First-principles data

| crystal | space group | case | functional | remark | result |
|---|---|---|---|---|---|
| the reaction Al(C2H5)I* → Al(C2H5)* + I* on Al/Cu-terminated θ-CuAl2(101) | - | - | rev-vdW-DF2 | this method missed its lab check | transition-state energy relative to the adsorbed reactant 0.24 eV |
| uncovered (111) face of iridium | - | band of the bend of SiH bonded to three Ir (the higher in wavenumber of 2 such; one mode per cell) at the reacting site after the step SiH3* → SiH2* + H* (earlier: SiH4 dissociates at its bond to H), lateral cell size 1.0 nm² | rev-vdW-DF2 | not checked against measurements; one H had left the Si atom beforehand, which the equation doesn't show; the product may have lower forms | IR intensity per cell from the dynamic dipole normal to the surface 3.5 km/mol |
| OH-terminated bixbyite In2O3(111) with a bridging OH density of 3.4 nm⁻² | - | Mg atom (in C5H5Mg; bonded to 5 C, and to 2 O of the surface) of the adsorbed product of the step O-H* + MgCp2 → O-Mg(C5H5)* + CpH, θ = 0.56 nm⁻² | r2SCAN ΔSCF on r2SCAN+rVV10 geometries | not checked against measurements; the product may have lower forms | core-level Mg 2p3/2 binding-energy shift relative to Mg bonded to 10 C in gaseous MgCp2 -2.05 eV; initial-state part of the Mg 2p3/2 shift (relative to Mg bonded to 10 C in gaseous MgCp2) -1.27 eV; final-state (screening) part of the Mg 2p3/2 shift (relative to Mg bonded to 10 C in gaseous MgCp2) -0.78 eV |
| SiH2I adsorbed on Si-terminated IrSi(011) (axes b < a < c) with 7.6 Si per nm² adsorbed beforehand | - | simulation cell of 1.57 nm² in the surface plane | r2SCAN+rVV10//rev-vdW-DF2 | the same calculation in rev-vdW-DF2 missed its lab check on clean surfaces; an adsorbed state may be short-lived | change in adsorbate binding energy from the clean surface (positive = weakened, negative = strengthened) 1.18 eV |
| reactant complex of the gas-phase protolysis VOCl3 + (CH3)3CNH2 → VO((CH3)3CNH)Cl2 + HCl | - | singlet spin state | r2SCAN-D4//ωB97X-D3(BJ) | not checked against measurements | 298 K enthalpy referenced to the isolated reactants -66.5 kJ/mol |
| Si | - | complex of substitutional Se and substitutional Te, charge 0, atom: Te with 3 Si at 2.57 Å and 1 Se at 3.26 Å, part of the defect | r2SCAN ΔSCF | such values missed their lab check, which had only other elements; one k-point can split like atoms by about 0.3 eV | Te 3d BE shift due to initial-state effects, relative to the Te-on-Si defect at q = +2 -1.61 eV |
| near-interfacial H_i defect in the a-HfO2/single-layer WS2 heterostructure | - | d = 4.3 Å from interface 1 into a-HfO2, first shell: 1 Hf / 1 O (charge +1), 2 Hf (charge -1) | TASK | one site in one model; its depth differs with its charge; the same calculation in HSE06 missed its lab check | effective electron correlation energy, U_eff, of the defect in charge state 0 -4.07 eV |
| Pca2_1 ZrO2 (111) slab in vacuum (6 cation layers) | - | polar axis c, 1 OH⁻ on the positive face and 1 H⁺ on the negative face, with 2 Al for Zr and 1 O vacancy per 46 Å² cell, dopants in the outermost cation layer at the positive face | one-shot HSE06 on r2SCAN+rVV10 orbitals and geometries | not checked against measurements; includes a lasting rearrangement of the host | Al incorporation energy with corundum as the source and monoclinic ZrO2 as the sink 0.432 eV per Al |
| gas-phase ligand exchange TaH3Cp2 + Al(CH3)3 → TaH3(CH3)Cp + Al(CH3)2Cp | - | - | PBE0-D3(BJ)//ωB97X-D3(BJ) | not checked against measurements; the saddle lies below the separated products | enthalpy of activation at 298 K (singlet pathway, from separated reactants) 144.4 kJ/mol |
| H/Cu(111) at a coverage of 1.5 atoms/nm² | - | recoil ejection of H from the surface, topmost H, bonded to 3 Cu atoms of the slab, initial velocity along the outward normal, 0.66 nm² supercell, T = 0 K | r2SCAN | - | mean H–Cu anchoring bond length, pre-kick 1.73 angstrom; Bader charge on the kicked H atom before the kick -0.27 e; average Bader charge on the bonded Cu neighbours prior to recoil 0.07 e |
| InP | - | complex of P on the In site and Sn replacing In, ground-state configuration in each charge state | HSE06 | the pair may not be bound; an unsure charge correction | pressure coefficient of the (+3/+2) transition level relative to the valence band maximum 7 meV/GPa; pressure dependence of the (+3/+2) level depth below EC, d(EC − ET)/dP 82 meV/GPa |
| pristine GaN(10-10) | - | ordered monolayer of the phosphonic acid C8H19O3P (R-PO(OH)2 → RPO3H* + H*, R = octyl, H* on a surface anion), packing density 2.43 molecules/nm², 2 per supercell | rev-vdW-DF2 | not checked against measurements; protons moved, so the layer isn't quite the equation's product | monolayer formation energy per molecule from the uncoated substrate and the vapor (negative values favorable) -5.60 eV; SAM formation energy per area vs the unfunctionalized surface and gas-phase precursor (favorable when negative) -13.6 eV/nm² |
| ordered Hf0.5Zr0.5O2 | No. 7 | complex of Ga replacing Hf and a vacancy on the O sublattice, polar orthorhombic phase, Hf and Zr in alternate (001) planes, charge 0, spin 1/2, on the O site with 2 Hf and 1 Zr at a mean 2.11 Å, about C1 symmetry, nucleus: O with 1 Ga at 2.06 Å, 2 Zr at 2.14 to 2.28 Å and 1 Hf at 2.21 Å, 2.06 Å from the atom with the most spin | r2SCAN on HSE06 geometries | this charge is never the stable one; in a test radical the isotropic part was over 25% off the all-electron value | isotropic ¹⁷O HFCC -46.1 MHz; A_dip(¹⁷O) (A∥ = A_iso + 2A_dip) -6.44 MHz |
| α-Al2O3(0001) (hydroxylated, bridging OH: 15.3 nm⁻²) | - | band of the C-O stretch of CO bonded to Ru (the higher in wavenumber of 2 such; one mode per cell) at the reacting site after the step Ru(dmbd)(CO)3 → Ru(dmbd)(CO)2* + CO (dmbd = 2,3-dimethylbutadiene), lateral cell size 1.4 nm² | PBEsol | not checked against measurements; the product may have lower forms | IR intensity per cell from the dynamic dipole normal to the surface 5.6 km/mol |
| oxygen vacancy (V_O) close to the interface of indium-terminated InP(001) with Al2O3 | - | 1.1 Å into the amorphous Al2O3 from interface 1, the upper cation-terminated (001) face of InP against Al2O3, at a site bonded to 2 Al + 1 In | HSE06 | one site in one model; a lower structure may be missing; this method missed its lab check | effective electron correlation energy, U_eff, of the defect in charge state +1 0.19 eV |
| amorphous indium-gallium oxide (1:5 In:Ga) | - | In atom (bonded to 6 O; 3.71 Å from the defect) at interstitial H (charge -1; as H on metal; nearest metals Ga at 1.6 Å, Ga at 1.9 Å, Ga at 2.6 Å, Ga at 2.9 Å and Ga at 3.0 Å) | LAK on r2SCAN geometries | such values missed their lab check, which had only other elements; a learned potential made the glass; usually not the lowest form at this charge; the sign means little, as η is near 1 | indium-115 quadrupolar coupling C_Q -266 MHz |